With r2SCAN meta-GGA, we obtain for the bcc Mo Σ11 (332)[1-10] symmetric tilt grain boundary containing Nb (replacing molybdenum 0.7 Å from the grain-boundary plane, one solute atom for every 0.93 nm²) (remark: this method missed its lab check) a solute segregation energy, referenced to a substitutional site in bulk Mo (negative values favour segregation) of 0.51 eV.